Simulation summary

Q: What does r²SCAN give for Ga₂Cu₂Ba [No. 15]?
A: The unscreened Drude plasma energy is 2.96 eV, the minimum unscreened ħω_p over polarizations is 2.60 eV, the position of the lowest plasmon resonance is 11.07 eV, the −ε′/ε″ (633 nm) is 0.13, the absorptance averaged over the solar spectrum in the opaque limit is 44 % and the visible light transmittance of a 10 nm film is 30 %.

Task: estimate the r²SCAN result for CoTaHf [No. 46].
Answer: number of electrons in occupied 5d states per Hf atom 3.1, mean energy of the filled hafnium 5d states measured from the Fermi level -2.05 eV, number of electrons in occupied 5d states per Ta atom 4.0, mean energy of the filled tantalum 5d states measured from the Fermi level -1.98 eV, number of electrons in occupied 3d states per Co atom 7.9 and mean energy of the filled cobalt 3d states measured from the Fermi level -2.01 eV

Q: What does r²SCAN give for SnAu₃Sc₄ [No. 166] (remark: metallic, and in good metals electrons carry most of the heat)?
A: The ratio of bulk to shear moduli (K/G) is 3.33, the compressional wave velocity is 3.69 km s⁻¹, the transverse elastic wave velocity vt is 1.71 km s⁻¹, the mean acoustic wave velocity is 1.93 km s⁻¹, the Debye temperature θD is 210 K and the minimum lattice contribution to the thermal conductivity is 0.53 W m-1 K-1.

Q: What does HSE06 give for Mn₂CdBr₆ [No. 162]?
A: The maximum absolute site-projected moment within Mn spheres is 4.57 μ_B.

Task: estimate the r2SCAN+rVV10 shifted to the HSE06 gap result for C12H8CdN2O4S [P-421m].
Answer: lowest photon energy with direct absorption coefficient α_dir ≥ 1 μm⁻¹ 3.52 eV, computed energy difference ΔE (absorption onset minus band gap) 0.24 eV, lowest photon energy with direct absorption coefficient α_dir ≥ 10 μm⁻¹ 4.47 eV, coefficient of direct absorption for 589 nm light 0.00 per μm and ideal PCE at 0.5 μm absorber thickness (direct transitions only) 1.1 %

Task: estimate the r2SCAN+rVV10 result for Y6NiSb2 [P-62m].
Answer: volume per atom 26.8 Å3/atom

Task: estimate the r²SCAN result for InPtSb [No. 129].
Answer: L* 75, CIELAB red-green coordinate a* 5, CIE b* -4 and chroma C* 7

Q: What does r²SCAN give for SnPdPr [No. 62]?
A: The number of electrons in occupied 5p states per Sn atom is 2.9 and the mean energy of the filled tin 5p states measured from the Fermi level is -2.25 eV.

Q: What does r²SCAN give for V₂RbO₆H [No. 15]?
A: The O–H nearest-neighbor distance is 1.19 Å, the V–O nearest-neighbor distance is 1.60 Å and the Rb–O nearest-neighbor distance is 2.79 Å.

Task: estimate the r²SCAN result for Y2HfCu4Ge4 [Immm].
Answer: number of electrons in occupied 4s states per Ge atom 1.4, mean energy of the filled germanium 4s states measured from the Fermi level -9.40 eV, number of electrons in occupied 4p states per Ge atom 3.3 and mean energy of the filled germanium 4p states measured from the Fermi level -3.42 eV

Task: estimate the r²SCAN result for InVNb₆ [No. 200].
Answer: site-resolved magnetic moment (Nb) -0.04 μ_B and site-resolved magnetic moment (V) 1.35 μ_B

Task: estimate the r²SCAN result for olivine-type ZnNa₂Cl₄.
Answer: linear pressure coefficient of Eg 52.2 meV/GPa, computed volumetric deformation potential of the energy gap -0.99 eV, computed logarithmic volume derivative of the minimum direct bandgap -0.99 eV and bulk modulus 19.0 GPa

Task: estimate the r2SCAN+U result for Np₃AgK₄O₁₂ [No. 229].
Answer: ΔHf -2.49 eV/atom

Task: estimate the r²SCAN result for AgZr₂C [No. 63].
Answer: ΔHf -0.58 eV/atom

Task: estimate the r2SCAN+rVV10 result for C9H11MnN9O2 [C2/c].
Answer: mean-field ordering temperature 32 K and θCW 32 K

Task: estimate the r2SCAN shifted to the HSE06 gap result for Ruddlesden-Popper ZrSr₂O₄ [No. 139].
Answer: lowest photon energy with direct absorption coefficient α_dir ≥ 1 μm⁻¹ 5.68 eV, computed energy difference ΔE (absorption onset minus band gap) 0.95 eV, lowest photon energy with direct absorption coefficient α_dir ≥ 10 μm⁻¹ 5.93 eV, coefficient of direct absorption for 589 nm light 0.00 per μm and ideal PCE at 0.5 μm absorber thickness (direct transitions only) 0.0 %

Q: What does r²SCAN give for Pd₂BaGeSb [No. 129]?
A: The Ge quadrupolar coupling magnitude is 40.9 MHz, the highest NQR transition frequency for Ge is 6.81 MHz, the Sb-site Vzz is 8.67 ×10²¹ V/m², the antimony electric field gradient (EFG) asymmetry parameter is 0.00, the Sb quadrupolar coupling magnitude is 114 MHz and the highest NQR transition frequency for Sb is 34.1 MHz.

Task: estimate the r²SCAN result for ErHg [Pm-3m].
Answer: Er–Hg nearest-neighbor distance 3.17 Å

Q: What does r2SCAN+U give for CaV2O5 [Cmcm]?
A: The largest on-site spin moment (sphere-integrated) is 0.71 μ_B, the average spin splitting within 1 eV below the valence band maximum is 0.003 eV, the average spin splitting within 1 eV above the conduction band minimum is 0.004 eV and the energy by which the best altermagnetic configuration is favored over the best non-altermagnetic one is 0.0 meV per magnetic atom.

Task: estimate the r²SCAN result for Mn₂YSi [No. 160].
Answer: largest on-site spin moment (sphere-integrated) 3.35 μ_B

Q: What does r2SCAN + spin-orbit coupling give for GaVF6 [R-3]?
A: The orbital moment of V for c-axis magnetisation is -0.028 μ_B and the orbital moment per V atom (M ∥ a) is -0.039 μ_B.

Task: estimate the r2SCAN+rVV10 shifted to the HSE06 gap result for Ca₂TeI₂ [No. 166].
Answer: lowest photon energy with direct absorption coefficient α_dir ≥ 1 μm⁻¹ 4.20 eV, computed energy difference ΔE (absorption onset minus band gap) 0.78 eV, lowest photon energy with direct absorption coefficient α_dir ≥ 10 μm⁻¹ 4.20 eV, coefficient of direct absorption for 589 nm light 0.00 per μm and ideal PCE at 0.5 μm absorber thickness (direct transitions only) 0.0 %

Task: estimate the r²SCAN result for Al₂Pt₃Mn [No. 74].
Answer: Mn-site Vzz -2.26 ×10²¹ V/m², manganese electric field gradient (EFG) asymmetry parameter 0.51, Mn quadrupolar coupling magnitude 18.1 MHz and highest NQR transition frequency for Mn 5.18 MHz

Task: estimate the r2SCAN+rVV10 result for K₃Gd(C₂O₄)₃·3H₂O [No. 2].
Answer: net magnetization 0.22 T

Task: estimate the r²SCAN result for Mn₁₀ScSi₂ [No. 63].
Answer: Mn–Si nearest-neighbor distance 2.43 Å, shortest Mn–Mn distance 2.44 Å and Sc–Mn nearest-neighbor distance 2.94 Å

Task: estimate the r²SCAN result for AcLa₂O₄Br [No. 123].
Answer: number of electrons in occupied 5f states per Ac atom 0.4, actinium 5f band centre (filled states only, valence band top at zero) -1.01 eV, number of electrons in occupied 2p states per O atom 4.7, oxygen 2p band centre (filled states only, valence band top at zero) -1.23 eV, number of electrons in occupied 4p states per Br atom 5.5 and bromine 4p band centre (filled states only, valence band top at zero) -2.56 eV

Q: What does r²SCAN give for Ga₃Zn₄RhSr₂ [No. 115]?
A: The unscreened Drude plasma energy is 4.67 eV, the minimum unscreened ħω_p over polarizations is 2.38 eV, the position of the lowest plasmon resonance is 12.37 eV, the −ε′/ε″ (633 nm) is 0.38, the absorptance averaged over the solar spectrum in the opaque limit is 35 % and the visible light transmittance of a 10 nm film is 26 %.

Task: estimate the HSE06 result for CeLaSe₂F₂ [No. 99].
Answer: computed direct band gap 1.88 eV

Task: estimate the r²SCAN result for Cu₄PtPd₄ [No. 139].
Answer: modulus of elasticity in shear 55.0 GPa, E 150 GPa, Poisson's ratio 0.36, density ρ 11.9 g/cm^3, bulk modulus 182 GPa and AU 1.4

Q: What does r2SCAN+rVV10 give for NpSrRb₂Te₄ [No. 10]?
A: The Np-projected spin moment magnitude from a calculation with spin-orbit coupling is 3.12 μ_B.

Q: What does HSE06 give for PuUMn₂O₈ [No. 65]?
A: The computed band-gap energy is 0.00 eV.

Q: What does r2SCAN shifted to the HSE06 gap give for AlBe₃H₉ [No. 9]?
A: The long-wavelength refractive index is 1.75, the ε_inf is 3.06, the RI at 589 nm is 1.78, the optical anisotropy Δn in the long-wavelength limit is 0.017, the birefringence at a wavelength of 589 nm is 0.018 and the Abbe coefficient is 35.